{"formula": "Ba3Au2Al4", "sg": "C2/m", "xc": "r2SCAN", "cell volume per atom [Å³/atom]": 29}
{"formula": "Tl3USn2S6", "sg": "C2/m", "xc": "r2SCAN+rVV10", "VB1–VB2 splitting in the spin channel of the VBM [eV]": 0.00}
{"formula": "SrRhAuGa2", "sg": "P4/nmm", "xc": "r2SCAN", "Fermi-level density of states g(EF) in the presence of SOC [per eV per atom]": 0.43}
{"formula": "SrAu3Be", "sg": "P4/nmm", "xc": "r2SCAN", "average Bader volume per Sr atom [Å³]": 17.8, "average Bader volume per Au atom [Å³]": 26.5, "average Bader volume per Be atom [Å³]": 2.8}